Computed values

monoclinic Ga₅Zn₄Ag (C2/m) was studied in r²SCAN, where its per-atom electron population of the occupied Ag(4d) states equals 9.8, its occupied Ag 4d band centre relative to E_F equals -5.50 eV, its per-atom electron population of the occupied Zn(3d) states equals 10, its occupied Zn 3d band centre relative to E_F equals -7.86 eV, its per-atom electron population of the occupied Ga(4s) states equals 1.3 and its occupied Ga 4s band centre relative to E_F equals -6.00 eV.
rhombohedral VGaF₆ (R3̄) was studied in r2SCAN+U, where its per-atom electron population of the occupied F(2p) states equals 5.6 and its centre of gravity of the occupied F 2p states with respect to the top of the valence band equals -4.63 eV.
Within r2SCAN+rVV10, C14H10CoN8O2 (C2/m) is found to have a per-atom electron population of the occupied N(2p) states of 3.1, a centre of gravity of the occupied N 2p states with respect to the top of the valence band of -4.89 eV, a per-atom electron population of the occupied H(1s) states of 0.6 and a centre of gravity of the occupied H 1s states with respect to the top of the valence band of -6.83 eV.
Within r²SCAN, Ti5Nb2Mo4 (P-1) is found to have a per-atom electron population of the occupied Ti(3d) states of 2.9, an occupied Ti 3d band centre relative to E_F of -1.25 eV, a per-atom electron population of the occupied Nb(4d) states of 4.4, an occupied Nb 4d band centre relative to E_F of -1.90 eV, a per-atom electron population of the occupied Mo(4d) states of 5.3 and an occupied Mo 4d band centre relative to E_F of -2.13 eV.
tetragonal VTlRb₂Se₄ (I4̄2m) was studied in r2SCAN+rVV10, where its per-atom electron population of the occupied Rb(4p) states equals 6.0, its centre of gravity of the occupied Rb 4p states with respect to the top of the valence band equals -10.39 eV, its per-atom electron population of the occupied Tl(6s) states equals 1.8, its centre of gravity of the occupied Tl 6s states with respect to the top of the valence band equals -4.01 eV, its per-atom electron population of the occupied Tl(6p) states equals 1.1 and its per-atom electron population of the occupied V(3d) states equals 3.7.
Within r²SCAN, tetragonal Sn₂Ba (I4₁/amd) is found to have a per-atom electron population of the occupied Ba(5p) states of 6.0, an occupied Ba 5p band centre relative to E_F of -14.08 eV, a per-atom electron population of the occupied Sn(5s) states of 1.5, an occupied Sn 5s band centre relative to E_F of -7.41 eV, a per-atom electron population of the occupied Sn(5p) states of 3.1 and an occupied Sn 5p band centre relative to E_F of -2.47 eV.
orthorhombic BiAu₂Ag₅ (Immm) was studied in r²SCAN, where its per-atom electron population of the occupied Ag(4d) states equals 9.9, its occupied Ag 4d band centre relative to E_F equals -4.61 eV, its per-atom electron population of the occupied Au(5d) states equals 9.8, its occupied Au 5d band centre relative to E_F equals -4.36 eV, its per-atom electron population of the occupied Bi(6s) states equals 1.9 and its occupied Bi 6s band centre relative to E_F equals -10.95 eV.
Within r²SCAN, tetragonal In₂NiFeLa₆ (I4mm) is found to have a per-atom electron population of the occupied La(5d) states of 2.2, an occupied La 5d band centre relative to E_F of -1.66 eV, a per-atom electron population of the occupied La(4f) states of 0.2, an occupied La 4f band centre relative to E_F of -1.38 eV, a per-atom electron population of the occupied Fe(3d) states of 7.0 and an occupied Fe 3d band centre relative to E_F of -1.96 eV.